First-principles data

compound; case; method; remark; result
amorphous TiO2 with 4.1 OH per nm²; "bis(ethylcyclopentadienyl)ruthenium adsorbed on a full inhibitor layer of pyridine (bound by pyridine + H* → C5H6N*; 1.4 per nm²), less one molecule per cell,, 1.46 nm² cell, gas at 10 Pa"; transition-state theory on optB88-vdW//r2SCAN+rVV10; "not checked against measurements; one patch of a glass that a learned potential made; with estimated vibrations"; common logarithm of the fraction of sites occupied by the intact molecule at equilibrium at 250 °C, disregarding reactions -4.2
amorphous SiO2 with 4.1×10¹⁴ OH/cm²; "reaction O-H* + Hf(OtBu)4 → O-Hf(OtBu)3* + tBuOH (Hf(OtBu)4 = tetrakis(tert-butoxo)hafnium) at a full inhibitor layer of butylphosphonic acid (bound by BuPO3H2 + OH* → PC4H10O3* + H2O; 3.4 per nm²), surface cell area 1.45 nm²"; optB88-vdW//r2SCAN+rVV10; "not checked against measurements; from a constrained structure, not a true saddle; one patch of a glass that a learned potential made; other bonds change too; the slab has a lower form"; transition-state level, with the zero of energy at the separated reactants 5.56 eV
amorphous Si42C10O64 cell representing H-free SiOC with 9 at.% C; one CH4 molecule, static structure, most stable location in one simulation box, center-to-nearest-atom distance in undisturbed glass: 3.35 Å, shortest contact: H···O 3.01 Å; r2SCAN+rVV10; the glass is a bond-switching model; "7th highest harmonic vibrational wavenumber of the guest in the rigid glass 1310 cm⁻¹; 8th highest harmonic vibrational wavenumber of the guest in the rigid glass 1310 cm⁻¹; 9th highest harmonic vibrational wavenumber of the guest in the rigid glass 1300 cm⁻¹; 10th highest harmonic vibrational wavenumber of the guest in the rigid glass 160 cm⁻¹; 11th highest harmonic vibrational wavenumber of the guest in the rigid glass 130 cm⁻¹"
amorphous InGaZnO_x (In/Ga/Zn molar ratio 5/1/6); "Zn atom (bonded to 4 O; 3.96 Å from the defect) at interstitial H (charge -1; as H on metal; nearest metals Ga at 1.6 Å, Ga at 2.4 Å, Zn at 2.4 Å, Zn at 2.9 Å and In at 3.2 Å)"; HSE06 on r2SCAN geometries; "such values missed their lab check; a learned potential made the glass; usually not the lowest form at this charge"; ⁶⁷Zn quadrupole coupling constant (C_Q) 13.3 MHz